gas-phase DEA reaction e⁻ + SiS → Si⁻ + S by r2SCAN-D4//ωB97X-D3(BJ) (remark: not checked against measurements) -> thermochemical reaction threshold ΔE(0 K) 4.72 eV
gas-phase reaction Si(CH3)3(N(C(CH3)(NCH(CH3)2))(CH(CH3)2)) → Si(CH3)3(N(C(CH3)(NCHCH3))(CH(CH3)2)) + CH3 by r2SCAN+rVV10//PBE0-D3(BJ) (remark: not checked against measurements) -> ΔH_298K of reaction 271.4 kJ mol⁻¹
O vacancy with added S near the amorphous Al2O3/amorphous InGaZnO4 interface, 0.2 Å into the a-InGaZnO4 from interface 1 by TASK (remark: one site in one model; the same calculation in HSE06 missed its lab check) -> ε(+2/0) − E_VBM, a-InGaZnO4 1.34 eV
Cl-covered monoclinic HfO2(-111), 9.2 Cl atoms/nm², reaction Hf(HCOO)2* + 2 Cl* → Hf vacancy + HfCl2(HCOO)2(g) at a top Hf atom (originally bonded to 4 O and 3 Cl), lateral cell area of 1.31 nm² by RPBE//r2SCAN+rVV10 (remark: not checked against measurements; includes the strain of a crowded layer; may include a rearrangement of the surface) -> desorption energy of the etching product 0.24 eV